Computed values

When N substituting for O near the a-Al2O3/a-In3GaZn2O8 interface (2.4 Å into the amorphous In3GaZn2O8 from interface 1, at a site bonded to 2 Ga + 1 Zn) is calculated with HSE06 hybrid DFT (remark: one site in one model; the glass itself may hold the carrier; includes a wider rearrangement of the stack; not converged with the cell's size; its depth differs with its charge; this method missed its lab check), the thermodynamic charge-state transition energy (+5/0) measured from the valence band top of amorphous In3GaZn2O8 is 1.87 eV, the thermodynamic transition level (+5/0), energy below the conduction band minimum of amorphous In3GaZn2O8 is 0.39 eV, the thermodynamic charge-state transition energy (+5/0) measured from the valence band top of amorphous Al2O3 is 1.72 eV and the thermodynamic transition level (+5/0), energy below the conduction band minimum of amorphous Al2O3 is 3.72 eV.
We ran PBEsol on r2SCAN geometries on Ca diffusing by the vacancy mechanism in hexagonal TiB2 [P6/mmm, #191] (on Ti's site, paired with a vacancy of Ti) (remark: the same calculation in r2SCAN missed its lab check; may not be converged with the cell's size) and found that its Q at fixed vacancy concentration is 6.20 eV.
We ran RPBE on r2SCAN geometries on Ir on the Ni site in orthorhombic Ni2Si [Pnma, #62] (the lowest of the inequivalent sites) (remark: not checked against measurements) and found that its heat of solution of iridium (references: bulk Ir and bulk Ni) is 0.00 eV.
When CdTe [F-43m] (in shear on (111) along [-1-12], other stresses relaxed) is calculated with r2SCAN meta-GGA, the stiffness of the softest long-wavelength acoustic mode at a shear strain of 21% is 1.6 GPa and the stiffness of the softest long-wavelength acoustic mode at a shear strain of 24.5% is 0.5 GPa.
When gaseous GaMe2Cl (name: chlorodimethylgallium) is calculated with binary-encounter-Bethe (BEB) theory on G0W0 levels//ωB97X-D3(BJ) (remark: not checked against measurements), the total electron-impact ionization cross section at 12 eV is 0.366 Å², the total electron-impact ionization cross section at 15 eV is 1.80 Å², the total electron-impact ionization cross section at 20 eV is 4.96 Å², the total electron-impact ionization cross section at 30 eV is 9.07 Å², the total electron-impact ionization cross section at 50 eV is 12.3 Å² and the total electron-impact ionization cross section at 70 eV is 12.9 Å².
When the (110) surface of cubic ScN [Fm-3m, #225] (15.9 Å slab, with a stepped cut in a cell of 4.50 × 6.36 Å) is calculated with r2SCAN meta-GGA (remark: may be a surface state), the energy to raise an electron from the highest filled state to the vacuum level is 3.76 eV.
When one Hf adatom at the A step of Pd(111), the step with a square microfacet is calculated with DFT (PBEsol) (remark: the adatom is metastable, as it's lower once it enters or rearranges the surface), the nearest-neighbour distance to Pd at the foot of the step is 2.48 Å, the atoms-in-molecules (Bader) charge at the step foot is 1.52 e and the unsigned Hirshfeld atomic spin moment at the foot of the step is 0.00 μB.
When the Ta-Lu pair (Ta_Hf–Lu_Hf) in baddeleyite-type HfO2 (charge +1, spin 1/2, about C1 symmetry, nucleus: Hf with 7 O at 2.03 to 2.29 Å, 2.14 Å from the atom with the most spin) is calculated with r2SCAN on HSE06 geometries, the Voronoi spin population of the atom is -0.014 electrons.
When Sn on Si's site next to a vacancy of Si in alpha-quartz SiO2 [P3221] (net spin 0 μB at charge 0 and 1 μB at charge -1) is calculated with HISS (remark: the same atoms are lower as another defect; this method missed its lab check), the (0/-1) CTL above the VBM is 3.67 eV and the (0/-1) CTL below the CBM is 5.31 eV.
When an F atom (bonded to Si of the surface; F-surface Si 1.65 Å) of reacted SF6 (split into F4S (with no bond to the surface) and 2 × F (on Si)) on OH/H-terminated Si0.5Ge0.5(100) (OH on Si and H on Ge of each dimer, alternating sides along the row) (coverage 0.82 per nm²) is calculated with r2SCAN on r2SCAN+rVV10 geometries (remark: one random arrangement of the alloy; other products may be lower), the F Bader charge (ground state) is -0.90 e, the final-state partial charge on F from Bader analysis, including the charge of the core hole is -0.12 e and the adsorbate Bader electron gain in the core-hole state (overstates charge transfer) is 0.18.
When a surface Ta atom (bonded to 10 Ta, and to Si of the adsorbate; level with the adsorbate-free surface's top heavy atom) beside reacted SiHMe3 (split into C3H9Si (on Ta) and H (on Ta)) on bare Ta(110) slab (coverage 0.81 per nm²) is calculated with RPBE ΔSCF on r2SCAN+rVV10 geometries (remark: its lab check passed, but had no case like this; other products may be lower), the binding energy of the Ta 4f7/2 photoemission line (zero at the Fermi level, calibrated using one measured line) is 21.88 eV and the Ta 4f7/2 relative binding energy (substrate line set to zero) is 0.32 eV.
When a Ga atom (bonded to 5 O at 1.85 to 2.10 Å) (the lower in coupling of 2 such) in amorphous form of Ga2O3 (defect-free, quenched sample 7) is calculated with r2SCAN with semicore states (remark: such values missed their lab check; a learned potential made the glass), the gallium-71 quadrupolar coupling C_Q is -17.3 MHz.
We ran r2SCAN+rVV10 on a shorted capacitor of wurtzite Al0.67Sc0.33N (0001) on Pt(111) and under Zr-ended ZrN(111) (8 cation planes thick, ordered alloy with zigzag chains of the rarer cation, fcc Pt and rock-salt ZrN strained to fit the film, abrupt single-domain model, polarized away from the top interface, planes counted from the interface that the polarization points away from) (remark: not checked against measurements) and found that its average Bader charge of the cations in cation plane 1 is 2.20 e, its average Bader charge of the cations in cation plane 2 is 2.23 e, its average Bader charge of the cations in cation plane 3 is 2.23 e, its average Bader charge of the cations in cation plane 4 is 2.23 e, its average Bader charge of the cations in cation plane 5 is 2.23 e and its average Bader charge of the cations in cation plane 6 is 2.23 e.
We ran CCSD(T)//ωB97X-D3(BJ) on the TaCl5 + H2O dissociation channel of the isolated TaCl5(OH2) molecule (remark: not checked against measurements) and found that its bond dissociation energy (BDE) at 0 K is 0.73 eV.
When the In_Si–H complex near the Si(001)/Si3N4 interface (3.9 Å into the Si from interface 1) is calculated with HSE06 hybrid DFT (remark: one site in one model; not checked against measurements), the detachment energy of hydrogen as a free atom, with the charge state staying at 0 is 3.17 eV, the binding energy relative to an isolated H atom with the Fermi level at the Si valence band maximum (positive = bound) is 2.75 eV, the dissociation energy to release a free H atom with the Fermi level at midgap of Si (positive if bound) is 2.78 eV and the energy gained on binding a free hydrogen atom when the Fermi level lies at the conduction band minimum of silicon is 2.22 eV.
We ran r2SCAN with a full core hole on an O atom (of a hydroxyl; neighbours Ga at 1.87 Å (which has 4 O), In at 2.16 Å (5 O); H at 0.996 Å; 1.0 Å from the defect) at interstitial H (charge +1; as a hydroxyl; nearest metals Ga at 2.3 Å, Ga at 2.5 Å, In at 2.7 Å, In at 2.8 Å and Ga at 3.3 Å) in amorphous oxide of In and Ga in the atomic ratio 1:1 (remark: such values missed their lab check; a learned potential made the glass; includes a lasting rearrangement of the glass) and found that its O K-edge XANES onset shift (same atom, with defect minus without) is 1.58 eV and its O K-edge XAS centroid shift vs. the same atom in the defect-free structure is 1.19 eV.
We ran LAK on r2SCAN geometries on an O atom (bonded to 4 Zn at 1.95 to 2.00 Å) in amorphous oxide of Ga and Zn in the atomic ratio 1:2 (defect-free, quenched sample 6) (remark: such values missed their lab check; a learned potential made the glass) and found that its ¹⁷O quadrupole coupling C_Q (eQV_zz/h) is -0.79 MHz.
We ran TASK on Cu_In with added H near the a-HfO2/a-In2O3 interface (3.2 Å into the amorphous In2O3 from interface 1) (remark: one site in one model; shallow levels aren't counted; includes a wider rearrangement of the stack; a more oxidized form may be more stable; its depth differs with its charge) and found that its stable charge state q at EF = EV (amorphous In2O3) is 4 e and its most stable charge state when EF lies at the CBM of a-In2O3 is 0.00 e.
When Ar trapped at a vacancy of N in hexagonal TaN [P-62m, #189] (Ar next to 5 Ta and 4 N) is calculated with RPBE on rescaled r2SCAN geometries (remark: not checked against measurements; the small cell strains the interstitial, raising its energy), the interstitial Ar–vacancy binding energy without zero-point correction (positive = attractive) is 1.87 eV and the energy released when the vacancy captures an interstitial Ar atom (positive if exothermic, with r²SCAN zero-point correction) is 1.89 eV.
We ran PBE0-D4//rev-vdW-DF2 on solid Pt(C9H12F6NO2)2 (C9H12F6NO2 has SMILES COCCN=C(C)CC([O-])(C(F)(F)F)C(F)(F)F) (molecular crystal, space group P-1, 1 formula unit per primitive cell, hypothetical packing copied from the Pd analogue) (remark: the same calculation in rev-vdW-DF2 missed its lab check on differences between like compounds) and found that its magnitude of the static lattice energy (vibrations neglected) is 139.7 kJ/mol, its molar enthalpy of sublimation at T = 298 K is 133.9 kJ/mol and its change in D4 dispersion energy on sublimation (static, gas minus crystal) is 139.0 kJ/mol.
When the gas-phase dissociation Nb(iPr)Cl4⁻ → Nb(iPr)Cl3⁻ + Cl is calculated with ωB97M-V//ωB97X-D3(BJ) (remark: not checked against measurements), the reaction energy for dissociation at 0 K is 3.83 eV.
When Bi on the Be site in wurtzite BeO is calculated with r2SCAN with HSE06 band edges (remark: such peaks were too low in GaN), the peak emission energy Eem for hole capture at charge 0 (if radiative) is 5.06 eV.
We ran rev-vdW-DF2 on the reaction Ni(iPr-amd)2* → Ni(iPr-amd)* + iPr-amd* on Al/Ni-terminated NiAl(110) (iPr-amd: N,N'-diisopropylacetamidinate) and found that its Ni–N distance in the transition state, breaking bond is 2.82 Å, its abs(ν_imag) at the TS, rigid slab is 56 1/cm, its net adsorbate charge at the transition state from Bader analysis is -1.46 e and its ΔZPE‡ (forward) is -0.03 eV.
When the reaction IrCl3* + H* → IrCl2* + HCl* on Si-terminated IrSi(011) (axes b < a < c) precovered with 12.7 H per nm² (1.57 nm² cell) is calculated with optB88-vdW//rev-vdW-DF2 (remark: the same calculation in rev-vdW-DF2 missed its lab check on clean surfaces' barriers; it may split as it lands; the layer rearranges into a higher form than its reference, and a lower one may exist; a lower path may have been missed), the energy barrier measured from the isolated adsorbed reactants is 1.13 eV.